compound  symmetry  system  method  remark  result
gaseous MoCl3I  -  name: trichloroiodomolybdenum  binary-encounter-Bethe (BEB) theory on G0W0 levels//ωB97X-D3(BJ)  not checked against measurements  total electron-impact ionization cross section at 70 eV 20.4 Å²; total electron-impact ionization cross section at 100 eV 19.3 Å²; total electron-impact ionization cross section at 200 eV 14.7 Å²; total electron-impact ionization cross section at 500 eV 8.39 Å²; total electron-impact ionization cross section at 1000 eV 5.02 Å²
hydrolytic Si–O bond scission of Si(OH)3-OH by H3O⁺ in aqueous acid  -  1 further explicit water, etchant at 1 mol/L, associative path  ωB97M-V/SMD//B3LYP-D4  this method missed its lab check; with so few waters the barrier may be far off  Gibbs energy barrier at 25 °C (largest rise from the reactants or any minimum reached first) 55.9 kJ/mol; log10 of the Eyring rate per bond in s⁻¹ (25 °C, 1 mol/L of etchant) 3.0; log10 of the second-order Eyring rate constant per bond in L mol⁻¹ s⁻¹ (25 °C, dilute limit) 3.0
single Mn adatom at an A step (with a square microfacet) of Mg(0001)  -  -  transition-state theory on RPBE with r²SCAN+rVV10's prefactor  the same calculation in r2SCAN+rVV10 missed its lab check on barriers; the adatom is metastable, as it's lower once it enters or rearranges the surface; the prefactor is assumed, and may be tenfold off; only a scale, as the barrier is under 3 kT  rate per path of descending the step by exchange (25 °C) 8.9e+11 s⁻¹; rate per path of descending the step by exchange (100 °C) 9.6e+11 s⁻¹; rate per path of descending the step by exchange (250 °C) 1e+12 s⁻¹; rate per path of descending the step by exchange (400 °C) 1.1e+12 s⁻¹
amorphous 3:1:2 indium-gallium-zinc oxide  -  O atom (of those within 4 Å) whose 1s level changes most at an O vacancy holding one H (charge -1; with two electrons trapped on metals)  HSE06 on r²SCAN geometries  such values missed their lab check; a learned potential made the glass; most sites may ionize in a larger cell; some sites aren't minima in HSE06; some sites include a lasting rearrangement of the glass; most sites are probably less stable than at charge +1  size of the quadrupole coupling C_Q of ¹⁷O (mean over the 3 sites where it's bonded to 2 In and 1 Zn) 5.12 MHz
amorphous indium gallium oxide with an atomic In:Ga ratio of 1:1  -  In atom (bonded to 6 O; 3.40 Å from the defect) at interstitial H (charge -1; as H on metal; nearest metals Ga at 1.8 Å, In at 2.1 Å, In at 2.3 Å, In at 3.0 Å and Ga at 3.3 Å)  LAK on r²SCAN geometries  such values missed their lab check, which had only other elements; a learned potential made the glass; usually not the lowest form at this charge  quadrupole coupling C_Q of ¹¹⁵In 287 MHz
vacancy-compensated In-doped Pca2₁ ZrO2, In on 6.25% of cation sites and vacancies on 1.56% of O sites  -  clamped to the polar phase's (001) plane at 0% biaxial strain, in its own lowest orientation, one quasi-random Zr30In2O63 cell  r²SCAN+rVV10  -  volume per cation site 34.05 Å³; mean in-plane stress (positive if tensile) 0.0 GPa
interstitial Y atom in fluorinated silicate glass (SiOF) containing 7% F  -  charge +1, mean over cells  DFT-r2SCAN  not checked against measurements; the glass is a bond-switching model; charge or spin leaves the guest in some cells; a lower path may be missing; an electronic state is unsure  barrier to migrate 10 Å from its lowest site 2.80 eV
bare Rh(111)  -  band of the antisymmetric C-H stretch of CH3 bonded to O (2 modes per cell) at the reacting site before the step OMe* + H* → MeOH (earlier: MeOH dissociates at a bond to H), 1.0 nm² cell  DFT-PBEsol  such values missed their lab check in r2SCAN+rVV10  harmonic wavenumber (intensity-weighted mean) 3025 cm-1
a Ga vacancy near the interface of Si3N4 on the polar faces of Al0.25Ga0.75N  -  0.7 Å into the Al0.25Ga0.75N from interface 1, the metal face, (0001), of Al0.25Ga0.75N against Si3N4, at a site bonded to 4 N  HISS  one site in one model; includes a wider rearrangement of the stack; the same calculation in HSE06 missed its lab check  transition level above valence band of Al0.25Ga0.75N (+1/-1) 2.42 eV
oxidation in aqueous solution of the Si-Si bond in SiF2-Si on an edge of a ten-silicon-atom cage capped with H, mimicking a (100) face, by H2O2 together with NH3  -  3 further explicit waters, etchant at 1 mol/L, its parts already together, multistep oxidation  ωB97M-V/SMD//B3LYP-D4  this method missed its lab check  Gibbs energy barrier at 25 °C (largest rise from the reactants or any minimum reached first) 29.7 kJ/mol; log10 of the Eyring rate per bond in s⁻¹ (25 °C, 1 mol/L of preassociated etchant) 7.6
clean amorphous HfO2  -  surface Hf atom (bonded to 5 O, and to Cl of the adsorbate; 1.7 Å below the adsorbate-free surface's top heavy atom) beside reacted SiMe3Cl (split into C3H9Si (on O) and Cl (on Hf)), coverage 0.84 per nm²  HSE06 ΔSCF on r²SCAN+rVV10 geometries  its lab check passed, but had no case like this; one small patch, and a learned potential made the glass; its calibration, in a metal, may not carry over; other products may be lower; less sure for a transition metal in a compound  core-level Hf 4f7/2 binding energy (from the vacuum level of the adsorbate-free surface, calibrated to one measured line) 22.03 eV
alpha-alumina  -  Fe in an interstitial position (Fe_i), charge +3, 1 unpaired electron  DFT-PBEsol  sensitive to a small gap between the defect's levels  on-site force constant of Fe (softest direction) 36.2 eV/Å²; on-site force constant of Fe (intermediate direction) 37.2 eV/Å²; on-site force constant of Fe (stiffest direction) 43.4 eV/Å²
rutile titanium dioxide  P42/mnm  Mo dopant on a Ti site (Mo_Ti), charge 0, spin 1, about C2h symmetry, nucleus: O with 2 Ti at 1.96 to 1.97 Å and 1 Mo at 1.99 Å, 1.99 Å from the atom with the most spin, mean of 2 alike  r²SCAN on HSE06 geometries  -  quadrupole coupling eQVzz/h of ¹⁷O 1.44 MHz; net spin on the atom (in its Voronoi cell) 0.025 electrons
bare Si(100) slab with p(2×2) dimer buckling  -  F atom (in FS; bonded to S) of reacted SF4 (split into FS (on Si) and 3 × F (on Si)), coverage 0.85 per nm²  r²SCAN ΔSCF on r²SCAN+rVV10 geometries  not checked against measurements; other products may be lower; less sure, as electrons probably drifted into a level that the hole pulls down  core-level F 1s binding-energy shift (relative to F bonded to S in gaseous SF4, a mean over 4 such atoms) -3.98 eV; final-state (screening) part of the F 1s shift (relative to F bonded to S in gaseous SF4, a mean over 4 such atoms) -2.83 eV
amorphous gallium zinc oxide with an atomic Ga:Zn ratio of 1:5  -  Zn atom (bonded to 3 O and 1 H; to 4 O without the defect; 1.90 Å from the defect) at an O vacancy holding one H (charge -1; as H on metal; the missing O was bonded to 2 Ga and 1 Zn; nearest metals Ga at 1.6 Å, Zn at 2.0 Å, Ga at 2.9 Å, Zn at 3.0 Å and Zn at 3.3 Å)  HSE06 on r²SCAN geometries  such values missed their lab check; a learned potential made the glass; metals trap two of the electrons, and in HSE06 such forms are almost never as stable as charge +1  quadrupole coupling C_Q of ⁶⁷Zn 28.4 MHz
SiO2  P3121  cleavage on the (11-20) plane, α-quartz structure, a corrugated cut whose sides interlock by 1.05 Å, with O outermost on both sides  DFT-r2SCAN  -  largest atomic magnetic moment (at a rigid opening of 1.9 Å) 0.18 μB; largest atomic magnetic moment (at a rigid opening of 2.6 Å) 0.40 μB; largest atomic magnetic moment (at a rigid opening of 3.6 Å) 0.47 μB